Calculations on a Fe_Mn center in Ni9PdMn2 [P4/mmm] (x_Fe = 12.5%) with GGA-PBEsol yield a unit-cell parameter a of 3.534 angstrom, a unit-cell parameter c of 10.59 angstrom, an average nearest-neighbor distance at the 12-coordinate dopant site of 2.468 angstrom and a ΔV_atom/V_atom of -0.203 %.
Calculations on a neutral V_Ta center in a sheet of MoTa2S5Se (36-atom supercell) with r²SCAN (remark: doubtful) yield a conduction band minimum below the vacuum level of 5.79 eV.